r2SCAN+rVV10 predicts that the band of the Si-H stretch of SiH2 bonded to two Si (the higher in wavenumber of 2 such; one mode per cell) at the reacting site before the step H* + H* → H2(g) (with both atoms from the first of two neighbouring top atoms that aren't dimerised (SiH-H and GeH-H); each site atom also has an outer H) on hydrogen-terminated Si(001) 2×1 surface (slab model with a cell area of 2.4 nm²) has a wave number (harmonic) of 2199 cm⁻¹, an anharmonic vibrational frequency in the Morse approximation of 2120 cm⁻¹ and a harmonic frequency with H replaced by D of 1584 cm⁻¹.
PBEsol gives the band of the bend of OH bonded to Hf and Si (the lower in wavenumber of 2 such; one mode per cell) at the reacting site before the step Hf-O-H* + SiCl4 → Hf-O-SiCl3* + HCl (earlier: HfCl4 binds at O-H and loses Cl as HCl, then H2O replaces the grafted group's Cl with OH, releasing HCl (three times)) on α-cristobalite SiO2(101) with 4.9 single silanols per nm² (1.6 nm² cell) (remark: such values missed their lab check in r2SCAN+rVV10; less sure, as it couples to atoms that were held) a wave number (harmonic) of 546 cm⁻¹.
r2SCAN+rVV10 predicts that the band of the N-H stretch of weakly hydrogen-bonded NH2 bonded to Hf and Si (the higher in wavenumber of 2 such; one mode per cell) at the reacting site after the step N-HfCl3* + NH3 → N-HfCl2(NH2)* + HCl (earlier: HfCl4 binds at N-H and loses Cl as HCl) on β-Si3N4(0001) functionalized with NH2 at 6.0/nm² and NH at 6.0/nm² (slab model with a cell area of 1.5 nm²) (remark: such values missed their lab check in r2SCAN+rVV10; the product may have lower forms) has a wave number (harmonic) of 3517 cm⁻¹ and a harmonic frequency with H replaced by D of 2580 cm⁻¹.
PBEsol at r2SCAN's lattice predicts that C on O's site next to interstitial H in HfO2 in Pca21 (charge -1, at a 4-fold site of O, C1 symmetry, local vibrational mode: the 3rd highest of 3) (remark: its lab check passed, but had no case like this; may lie within the host's longitudinal optical band) has a wave number within the harmonic approximation of 781 cm⁻¹.